{"compound": "antipolar orthorhombic (Pbca) ZrO2 with Zn on 3.12% of the cation sites and compensating vacancies on 1.56% of the O sites", "system": "clamped to the polar phase's (111) plane at -2% biaxial strain, in its own lowest orientation, one quasi-random Zr31ZnO63 cell", "method": "r2SCAN", "remark": "not checked against measurements", "pseudocubic short-axis length [Å]": 5.018, "intermediate pseudocubic lattice parameter [Å]": 5.076, "longest pseudocubic lattice constant [Å]": 5.233}
{"compound": "antipolar Pbca-Hf₀.₅Zr₀.₅O₂ with 3.12% of the host cations replaced by magnesium and 1.56% of the oxygen sites left vacant to compensate", "system": "εxx = εyy = +3% referred to the polar phase's (001) plane, this phase's own lowest-energy orientation, one SQS realization, Zr₁₆Hf₁₅MgO₆₃", "method": "r2SCAN+rVV10", "remark": "not checked against measurements", "pseudocubic short-axis length [Å]": 4.896, "intermediate pseudocubic lattice parameter [Å]": 5.189, "longest pseudocubic lattice constant [Å]": 5.399}